Relaxed structures from a DFT study of interstitial Li at the As core of the 90° Shockley partial in BAs (F-43m)

They can include metastable forms and reference structures, such as a clean host or a free molecule. Learned potentials proposed many of the starting structures, and made any amorphous part.

The defect in the dipole's cell (As288B288Li, charge +1), relaxed in r2SCAN:
577
Lattice="16.5858 -16.6472 0.0114 18.557 16.6472 -0.0169 0 0 13.5337" pbc="T T T"
As 17.332 -14.203 0.022
B 19.244 -13.495 0.022
As 13.29 -11.438 0.015
As 19.155 -11.424 0.016
B 15.243 -10.736 0.017
B 21.073 -10.706 0.011
As 9.283 -8.676 0.016
As 15.205 -8.655 0.013
As 21.04 -8.653 0.008
B 17.163 -7.966 0.012
As 17.177 -5.891 0.012
As 22.982 -5.923 0.002
B 24.932 -5.276 0.019
B 7.258 -5.17 0.009
B 13.265 -5.175 0.008
B 19.141 -5.204 0.008
As 24.946 -3.229 -0.001
As 7.191 -3.078 0.002
As 13.341 -3.088 0.009
As 19.214 -3.13 0.007
B 3.218 -2.428 0.023
B 15.354 -2.415 0.009
As 15.57 -0.341 0.023
B 0.99 0.356 0.031
B 17.555 0.353 0.004
As 17.789 2.425 0.009
As 30.003 2.382 0.013
As 6.493 2.486 0.005
As 12.063 2.552 0.023
B 25.821 3.017 0.028
B 19.778 3.121 0.005
B 31.945 3.132 0.009
B 13.999 3.176 0.009
As 25.848 5.138 0.013
As 14.076 5.225 0.008
As 19.886 5.196 0.006
B 27.841 5.848 0.003
B 16.019 5.903 0.005
B 21.869 5.878 0.008
As 10.252 7.972 -0.008
As 16.054 7.962 0.005
As 21.905 7.964 0.006
B 12.193 8.629 0.013
B 17.994 8.66 0.002
B 23.874 8.656 0.01
As 12.191 10.665 0.025
As 17.979 10.731 0
As 23.86 10.753 0.003
B 14.109 11.371 -0.005
B 19.916 11.433 0.001
As 19.842 13.509 0
B 15.952 14.181 -0.01
B 26.935 -2.589 0.081
As 2.992 -0.338 0.064
B 6.744 0.392 0.077
B 11.604 0.568 0.296
As 27.267 -0.544 0.368
B 9.951 0.563 0.991
As 9.327 2.538 1.525
B 10.282 -5.124 1.649
As 10.304 -3.007 1.589
As 29.52 -0.548 1.551
B 7.365 5.963 1.642
As 14.413 -14.211 1.71
B 16.34 -13.499 1.713
As 16.24 -11.427 1.708
As 22.042 -11.399 1.693
B 12.261 -10.781 1.706
B 18.176 -10.732 1.706
As 12.238 -8.669 1.699
As 18.137 -8.661 1.703
As 23.932 -8.654 1.678
B 8.292 -7.962 1.708
B 14.214 -7.969 1.706
B 20.079 -7.967 1.701
B 25.876 -8.01 1.696
As 25.875 -5.981 1.706
As 14.229 -5.874 1.706
As 20.089 -5.904 1.7
As 8.291 -5.837 1.696
B 16.213 -5.195 1.705
B 22.039 -5.23 1.697
As 22.076 -3.164 1.698
As 4.246 -3.103 1.717
As 16.291 -3.115 1.708
B 29.733 -2.573 1.696
B 24.005 -2.507 1.711
B 6.202 -2.365 1.729
B 12.387 -2.354 1.682
B 18.28 -2.426 1.7
As 18.474 -0.353 1.692
As 24.174 -0.357 1.679
B 20.476 0.346 1.668
B 14.693 0.365 1.725
B 33.238 0.35 1.683
As 14.897 2.44 1.703
As 20.738 2.415 1.69
As 3.643 2.454 1.707
B 28.882 2.986 1.703
B 16.86 3.127 1.701
B 22.774 3.081 1.691
B 5.52 3.193 1.688
B 11.178 3.303 1.684
As 28.83 5.124 1.694
As 16.963 5.198 1.698
As 22.856 5.172 1.696
As 11.204 5.306 1.692
B 24.858 5.835 1.715
B 13.142 5.932 1.698
B 18.925 5.893 1.697
As 13.161 7.967 1.705
As 18.965 7.968 1.696
As 24.878 7.957 1.702
B 15.091 8.655 1.697
B 20.923 8.664 1.695
As 15.078 10.709 1.697
As 20.911 10.747 1.694
B 16.997 11.418 1.692
B 22.865 11.457 1.695
As 16.927 13.486 1.686
B 18.835 14.201 1.69
As 18.623 16.292 1.697
B 27.813 -5.347 1.753
As 27.86 -3.33 1.795
Li 25.97 -1.887 1.802
As 12.728 -0.284 1.767
B 3.966 0.376 1.768
As 26.739 2.328 1.773
As 6.035 -0.267 1.867
B 26.192 0.306 1.929
As 9.846 -0.239 3.027
B 8.35 3.274 3.248
B 9.406 -2.299 3.29
As 32.291 -0.383 3.343
B 30.248 0.318 3.324
As 8.331 5.296 3.313
As 17.336 -14.203 3.404
B 19.246 -13.491 3.406
As 13.286 -11.446 3.397
As 19.154 -11.427 3.398
B 15.241 -10.742 3.397
B 21.074 -10.724 3.391
As 9.281 -8.68 3.398
As 15.205 -8.66 3.396
As 21.036 -8.669 3.39
B 11.252 -7.952 3.386
B 17.163 -7.97 3.395
B 22.968 -7.99 3.377
As 22.964 -5.953 3.388
As 17.178 -5.894 3.394
As 11.258 -5.833 3.369
B 24.91 -5.339 3.394
B 13.253 -5.16 3.398
B 19.14 -5.205 3.392
B 7.31 -5.109 3.397
As 24.9 -3.329 3.435
As 30.656 -3.211 3.414
As 13.308 -3.064 3.407
As 19.213 -3.133 3.392
As 7.299 -2.973 3.392
B 3.201 -2.433 3.4
B 15.339 -2.407 3.404
B 21.176 -2.444 3.392
As 21.333 -0.368 3.377
As 2.975 -0.341 3.415
As 15.55 -0.334 3.44
B 23.284 0.322 3.367
B 0.999 0.358 3.391
B 11.789 0.394 3.442
B 17.56 0.354 3.409
As 17.794 2.426 3.393
As 23.707 2.378 3.419
As 29.973 2.39 3.378
As 12.025 2.48 3.372
As 6.47 2.555 3.394
B 13.974 3.141 3.391
B 19.786 3.119 3.386
B 31.933 3.121 3.378
As 25.843 5.133 3.434
As 14.063 5.206 3.389
As 19.891 5.197 3.386
B 27.841 5.841 3.395
B 16.011 5.89 3.388
B 21.876 5.882 3.387
B 10.251 5.965 3.376
As 10.253 7.988 3.389
As 16.048 7.954 3.387
As 21.914 7.974 3.385
B 12.197 8.629 3.402
B 17.989 8.655 3.387
B 23.89 8.674 3.389
As 12.197 10.659 3.426
As 17.975 10.726 3.384
As 23.888 10.786 3.383
B 14.107 11.381 3.396
B 19.91 11.428 3.384
As 19.833 13.502 3.38
B 15.951 14.182 3.378
B 26.835 -2.615 3.547
B 25.811 3.012 3.479
B 6.925 0.561 3.693
As 26.511 -0.571 3.849
B 8.569 0.555 4.401
As 24.208 -0.559 4.942
As 9.189 2.519 4.926
As 10.292 -3.006 5.04
B 33.227 0.349 5.049
B 7.372 5.951 5.03
As 14.399 -14.215 5.09
B 16.332 -13.505 5.094
As 16.235 -11.432 5.092
As 22.039 -11.391 5.091
B 12.284 -10.747 5.088
B 18.173 -10.736 5.09
As 12.254 -8.652 5.079
As 18.133 -8.666 5.088
As 23.936 -8.657 5.066
B 8.289 -7.966 5.09
B 14.223 -7.959 5.085
B 20.074 -7.974 5.083
B 25.874 -7.994 5.089
As 25.875 -5.965 5.103
As 14.237 -5.873 5.083
As 20.083 -5.914 5.084
As 8.291 -5.843 5.085
B 27.811 -5.315 5.125
B 16.218 -5.194 5.085
B 22.028 -5.245 5.079
B 10.276 -5.125 5.066
As 22.068 -3.195 5.084
As 4.226 -3.122 5.084
As 16.3 -3.118 5.087
B 24.008 -2.571 5.093
B 29.669 -2.505 5.088
B 6.16 -2.369 5.082
B 18.287 -2.425 5.085
B 12.338 -2.348 5.12
As 18.485 -0.351 5.093
As 29.49 -0.41 5.058
B 3.847 0.372 5.12
B 14.576 0.371 5.145
B 20.463 0.351 5.076
As 14.883 2.439 5.091
As 20.725 2.422 5.084
As 3.639 2.46 5.088
B 16.856 3.122 5.083
B 22.742 3.106 5.088
B 28.959 3.092 5.096
B 5.524 3.212 5.091
B 11.127 3.174 5.059
As 11.176 5.233 5.063
As 16.961 5.196 5.081
As 22.845 5.188 5.085
As 28.881 5.179 5.083
B 13.121 5.896 5.081
B 18.925 5.888 5.079
B 24.844 5.86 5.101
As 13.149 7.945 5.089
As 18.964 7.964 5.078
As 24.872 7.968 5.085
B 15.086 8.636 5.079
B 20.922 8.657 5.078
As 15.078 10.691 5.079
As 20.907 10.739 5.074
B 16.996 11.416 5.075
B 22.858 11.444 5.074
As 16.931 13.489 5.072
B 18.843 14.201 5.073
As 18.636 16.292 5.06
As 27.812 -3.285 5.18
As 5.8 -0.287 5.172
As 12.496 -0.26 5.241
As 26.99 2.357 5.168
B 27.547 0.319 5.345
As 8.676 -0.268 6.405
B 9.136 -2.329 6.664
As 21.418 -0.378 6.731
As 32.363 -0.375 6.75
B 23.47 0.314 6.708
B 30.42 0.309 6.719
As 23.749 2.38 6.746
B 8.347 3.254 6.66
As 8.323 5.28 6.717
As 17.333 -14.203 6.789
B 19.244 -13.495 6.789
As 13.29 -11.439 6.783
As 19.156 -11.424 6.783
B 15.242 -10.736 6.785
B 21.073 -10.705 6.778
As 9.283 -8.676 6.783
As 15.205 -8.655 6.78
As 21.041 -8.652 6.776
B 11.257 -7.962 6.768
B 17.163 -7.966 6.78
B 22.978 -7.967 6.76
As 11.272 -5.854 6.75
As 17.178 -5.891 6.779
As 22.985 -5.92 6.772
B 24.931 -5.262 6.788
B 7.258 -5.169 6.776
B 13.264 -5.175 6.775
B 19.141 -5.203 6.777
As 24.964 -3.211 6.805
As 30.65 -3.226 6.764
As 7.191 -3.078 6.769
As 13.34 -3.088 6.776
As 19.217 -3.13 6.778
B 3.218 -2.428 6.79
B 15.354 -2.415 6.777
B 21.188 -2.448 6.772
As 2.992 -0.338 6.831
As 15.57 -0.341 6.79
B 0.99 0.356 6.799
B 6.744 0.392 6.844
B 17.554 0.353 6.773
As 17.788 2.425 6.776
As 30.003 2.381 6.783
As 6.493 2.486 6.772
As 12.063 2.552 6.79
B 25.821 3.02 6.802
B 19.777 3.121 6.774
B 31.944 3.131 6.777
B 13.999 3.176 6.776
As 25.848 5.139 6.782
As 14.076 5.225 6.776
As 19.886 5.196 6.773
B 27.841 5.849 6.771
B 10.25 5.943 6.752
B 16.018 5.903 6.772
B 21.869 5.88 6.776
As 10.252 7.972 6.761
As 16.054 7.962 6.773
As 21.905 7.965 6.773
B 12.191 8.632 6.782
B 17.994 8.66 6.769
B 23.874 8.656 6.777
As 12.187 10.67 6.801
As 17.979 10.731 6.768
As 23.86 10.753 6.769
B 14.107 11.372 6.763
B 19.916 11.433 6.767
As 19.842 13.509 6.768
B 15.947 14.18 6.76
B 26.905 -2.58 6.88
B 11.604 0.569 7.063
As 27.218 -0.586 7.184
B 9.951 0.563 7.758
As 29.498 -0.555 8.313
As 9.327 2.538 8.292
As 23.932 -8.653 8.445
B 10.282 -5.124 8.415
As 10.304 -3.006 8.356
B 12.386 -2.354 8.449
As 24.232 -0.405 8.449
B 20.478 0.346 8.436
B 33.238 0.35 8.45
B 7.364 5.965 8.409
As 14.414 -14.211 8.477
B 16.34 -13.499 8.48
As 16.241 -11.427 8.475
As 22.042 -11.399 8.46
B 12.26 -10.78 8.473
B 18.177 -10.731 8.473
As 12.238 -8.669 8.466
As 18.139 -8.66 8.47
B 8.291 -7.961 8.475
B 14.214 -7.968 8.473
B 20.08 -7.964 8.468
B 25.875 -8.007 8.462
As 25.874 -5.979 8.473
As 14.23 -5.874 8.473
As 20.094 -5.9 8.467
As 8.291 -5.836 8.463
B 27.805 -5.323 8.521
B 16.213 -5.194 8.472
B 22.043 -5.22 8.464
As 22.107 -3.153 8.465
As 4.246 -3.103 8.484
As 16.291 -3.114 8.475
B 29.705 -2.581 8.463
B 24.058 -2.488 8.482
B 6.202 -2.365 8.496
B 18.28 -2.426 8.468
As 18.475 -0.353 8.459
As 12.727 -0.284 8.534
B 3.966 0.376 8.535
B 14.692 0.365 8.492
As 26.739 2.319 8.54
As 14.897 2.44 8.47
As 20.739 2.415 8.457
As 3.643 2.454 8.474
B 28.875 2.987 8.469
B 16.859 3.127 8.468
B 22.775 3.081 8.459
B 5.52 3.193 8.454
B 11.178 3.304 8.451
As 28.83 5.124 8.461
As 16.963 5.198 8.464
As 22.856 5.172 8.463
As 11.204 5.306 8.46
B 24.858 5.838 8.482
B 13.142 5.933 8.465
B 18.924 5.893 8.464
As 13.161 7.968 8.472
As 18.965 7.969 8.462
As 24.878 7.958 8.468
B 15.09 8.655 8.464
B 20.923 8.665 8.462
As 15.077 10.709 8.464
As 20.911 10.747 8.461
B 16.996 11.419 8.459
B 22.865 11.457 8.462
As 16.925 13.486 8.453
B 18.834 14.201 8.457
As 18.623 16.292 8.464
As 27.804 -3.296 8.565
As 6.035 -0.267 8.634
B 26.19 0.29 8.698
As 9.846 -0.239 9.794
B 8.35 3.275 10.014
B 22.97 -7.984 10.143
As 11.258 -5.833 10.135
B 9.406 -2.299 10.057
As 21.344 -0.368 10.138
As 32.289 -0.382 10.108
B 23.298 0.311 10.111
B 30.248 0.316 10.078
As 29.972 2.389 10.14
As 12.025 2.48 10.139
B 31.932 3.121 10.143
As 8.331 5.296 10.079
B 10.251 5.966 10.143
As 19.833 13.503 10.146
B 15.945 14.182 10.142
As 17.337 -14.203 10.171
B 19.246 -13.491 10.173
As 13.286 -11.446 10.163
As 19.155 -11.426 10.165
B 15.24 -10.742 10.164
B 21.074 -10.722 10.158
As 9.281 -8.679 10.164
As 15.205 -8.66 10.162
As 21.039 -8.667 10.156
B 11.252 -7.952 10.153
B 17.163 -7.969 10.161
As 17.18 -5.894 10.16
As 22.971 -5.945 10.152
B 24.912 -5.318 10.157
B 13.253 -5.159 10.165
B 19.141 -5.203 10.158
B 7.31 -5.109 10.164
As 24.927 -3.299 10.159
As 30.649 -3.211 10.171
As 13.308 -3.064 10.174
As 19.217 -3.132 10.156
As 7.298 -2.973 10.159
B 3.201 -2.433 10.167
B 15.338 -2.407 10.171
B 21.18 -2.443 10.151
As 2.975 -0.341 10.182
As 15.55 -0.334 10.206
B 0.999 0.358 10.157
B 11.789 0.394 10.209
B 17.559 0.354 10.175
As 17.794 2.426 10.159
As 23.711 2.37 10.179
As 6.47 2.555 10.16
B 25.811 3.015 10.238
B 13.974 3.141 10.158
B 19.785 3.119 10.151
As 25.843 5.134 10.198
As 14.063 5.206 10.155
As 19.891 5.198 10.152
B 27.84 5.842 10.161
B 16.011 5.89 10.155
B 21.876 5.883 10.152
As 10.252 7.989 10.154
As 16.048 7.954 10.154
As 21.914 7.975 10.151
B 12.195 8.634 10.167
B 17.989 8.655 10.154
B 23.89 8.675 10.156
As 12.193 10.665 10.185
As 17.975 10.726 10.151
As 23.888 10.787 10.15
B 14.105 11.382 10.162
B 19.91 11.428 10.15
B 26.824 -2.593 10.267
B 6.925 0.561 10.46
As 26.516 -0.59 10.562
B 8.569 0.555 11.168
As 24.223 -0.557 11.693
As 9.189 2.519 11.693
As 12.254 -8.652 11.845
As 23.936 -8.656 11.831
B 20.075 -7.974 11.849
As 14.238 -5.873 11.85
As 20.084 -5.914 11.849
B 22.029 -5.243 11.842
B 10.276 -5.125 11.833
As 22.072 -3.194 11.841
As 10.292 -3.006 11.807
B 24.011 -2.569 11.825
B 6.16 -2.369 11.849
B 18.287 -2.425 11.848
As 29.496 -0.409 11.813
B 33.228 0.349 11.811
B 20.463 0.351 11.834
As 20.725 2.422 11.848
B 16.856 3.122 11.849
B 22.742 3.106 11.845
B 11.127 3.174 11.826
As 11.176 5.233 11.83
As 16.961 5.196 11.847
As 22.845 5.187 11.848
As 28.882 5.18 11.848
B 13.12 5.897 11.847
B 18.925 5.888 11.845
B 7.372 5.952 11.797
As 18.964 7.964 11.844
B 15.086 8.636 11.846
B 20.922 8.657 11.844
As 15.078 10.691 11.843
As 20.907 10.739 11.841
B 16.996 11.416 11.841
B 22.858 11.444 11.841
As 16.931 13.489 11.835
B 18.843 14.201 11.838
As 18.637 16.293 11.826
As 14.399 -14.215 11.855
B 16.332 -13.505 11.861
As 16.235 -11.432 11.858
As 22.039 -11.391 11.858
B 12.285 -10.746 11.854
B 18.173 -10.736 11.857
As 18.134 -8.665 11.854
B 8.289 -7.966 11.857
B 14.223 -7.959 11.852
B 25.874 -7.993 11.854
As 25.875 -5.963 11.859
As 8.291 -5.843 11.852
B 27.81 -5.313 11.889
B 16.218 -5.194 11.851
As 27.81 -3.282 11.907
As 4.226 -3.121 11.851
As 16.301 -3.118 11.852
B 29.67 -2.505 11.85
B 12.338 -2.348 11.887
As 18.485 -0.351 11.856
As 5.8 -0.287 11.939
B 3.847 0.372 11.887
B 14.576 0.371 11.912
As 14.883 2.439 11.858
As 26.989 2.361 11.92
As 3.639 2.46 11.855
B 28.959 3.094 11.859
B 5.524 3.212 11.857
B 24.844 5.86 11.865
As 13.149 7.945 11.853
As 24.872 7.968 11.852
As 12.496 -0.26 12.008
B 27.543 0.326 12.049
As 8.676 -0.268 13.172
B 9.136 -2.329 13.431
B 23.457 0.322 13.447
B 8.347 3.254 13.427
B 11.257 -7.962 13.535
B 22.978 -7.97 13.526
As 11.272 -5.855 13.517
As 30.657 -3.226 13.523
B 21.185 -2.447 13.528
As 21.41 -0.376 13.491
As 32.367 -0.374 13.514
B 30.425 0.311 13.479
As 23.745 2.386 13.506
As 8.323 5.28 13.483
B 10.25 5.943 13.519
